Calculated properties

crystal	space group	system	theory	remark	result
hydroxylated (0001) surface of α-quartz SiO2 with 9.7 geminal Si-OH groups per nm²	-	etch step (*O)2SiF2 + HCl(g) + H2O(g) → (*O)SiClF2 + *OH + H2O(g) (HCl breaking the Si-O back bond, with H2O as the proton's relay), 1.44 nm² cell	transition-state theory on rev-vdW-DF2//r2SCAN+rVV10	r2SCAN+rVV10 missed its lab check on barriers; a higher saddle may lie on the way; a proton is already shared or passed in the adsorbed state; the products lie above the transition state; the saddle covers only a later part of the step	log₁₀[k(25 °C)/s⁻¹] for reaction from the adsorbed complex -16.9; log₁₀[k(250 °C)/s⁻¹] for reaction from the adsorbed complex -4.5; log₁₀[k(600 °C)/s⁻¹] for reaction from the adsorbed complex 2.2
HfO2	Pca21	La on Hf's site, net spin 2 μB at charge +1 and 1 μB at charge 0, in a metastable form at charge 0	r2SCAN	the same atoms are lower as another defect	configuration-coordinate difference ΔQ between the q = +1 and q = 0 equilibrium geometries 2.67 amu^½ Å; largest single-atom relaxation between charge states +1 and 0 0.18 Å